pristine Si(100) in the p(2×2) buckled-dimer reconstruction after an uptake of 3.4 Cl atoms nm⁻², recoil ejection of SiCl from the surface, kick along the outward normal to the group SiCl as a whole, which has 3 Si-Si bonds to the surface and whose Si lies 1.94 Å below the highest atom, 1.18 nm² cell at 0 K | DFT (r2SCAN) (remark: this method missed its lab check on differences between elements' cohesive energies) | neutral SiCl removal energy at frozen geometry 6.05 eV